Simulation summary

Cd₂LuSbO₆ in C2/m (in the Ca₂LuSbO₆ lattice) was studied in hybrid DFT (HSE06), where its theoretical minimum direct band gap equals 2.993 eV and its median of the energy distribution of optical transitions equals 9.786 eV. Within optB88-vdW, MgScTi₄Co₆ in I4/mmm is found to have a net magnetization of 0.19 Bohr magnetons per atom. Ag₅Sn₃ in C2/m was studied in DFT (r2SCAN), where its mean Sn-site bond distance (CN = 12) equals 3.136 angstrom. V2Cu in Fmmm (+2.4% biaxial strain in the (001) plane, other dimensions held) was studied in MACE-MPA-0 (machine-learned potential), where its ΔE vs. the undeformed cell equals 14.85 meV per atom and its mean in-plane stress σ_∥ (positive = tensile) equals 7.237 GPa. Ta2W3Mo2 in R-3m (+2% biaxial strain in the (0001) plane, other dimensions held) was studied in hybrid DFT (HSE06), where its theoretical energy band gap equals 0.00 eV. Within hybrid DFT (HSE06), PbTi₂SnO₆ in Fm3̄m (2 GPa) is found to have a theoretical minimum direct band gap of 2.265 eV. Within MACE-MPA-0 (machine-learned potential), copper cadmium tin sulphide in P1 is found to have a total energy with respect to the I4̄2m-ordered phase of 73.22 meV per atom. KIrTe2 in R-3m was studied in RPA@r2SCAN, where its heat of formation equals -0.61 eV/atom. Within revM06, BaSrTl4Se4 in P2/m (on the lattice of BaSrTl4S4) is found to have a theoretical minimum direct band gap of 3.055 eV. Within WC, IrPtCuAl₃ in Pmm2 (remark: doubtful: it includes the strain energy of another functional's geometry) is found to have a heat of formation of -0.18 eV/atom. Within LAK, AuAlO₂ in Pna2₁ (in the AgAlO₂ lattice) is found to have a conduction-band effective mass of 0.73 m0. NaLuTe₂ in P3m1 (P3m1-ordered, unlike-pair fraction 25%) was studied in hybrid DFT (HSE06), where its theoretical energy band gap equals 0.00 eV. Within SevenNet-0 (machine-learned potential), Ba3Al2O6 in I4/mmm is found to have an isotropic shear modulus μ (Hill approximation) of 50.57 GPa, an E_Hill of 129.7 GPa, a C11 of 147.1 GPa, a C12 of 102.5 GPa, a C13 of 55.61 GPa and a C33 of 174.7 GPa. Hg7In in Fm-3m was studied in PET-OMat-S (machine-learned potential), where its cell volume per atom equals 28.6 Å³/atom. Sr₂CaRuO₆ in I4/m was studied in r2SCAN+SOC, where its net magnetization equals 0.20 Bohr magnetons per atom. Within mBEEF, CuCo₂Sn₂ in Pmma (remark: doubtful: it includes the strain energy of another functional's geometry) is found to have a heat of formation of -0.08 eV/atom.